Calculated properties

Calculations on AlSiAs (P3m1, trigonal) with r2SCAN meta-GGA yield a theoretical density of 3.26 g/cm^3, an energy relative to the most stable decomposition products of 72 meV/atom and a cohesive energy of the solid of 4.06 eV per atom.
With r2SCAN meta-GGA, we obtain for Pd2B (Fm-3m, cubic) a theoretical density of 9.84 g/cm^3, a cohesive energy of the solid of 4.95 eV per atom and an electronic density of states at the Fermi level N(EF) of 0.202 per eV per atom. As measured, Pd2B (orthorhombic, Pnnm) has a density of 9.93 g/cm³ (theoretical density from lattice).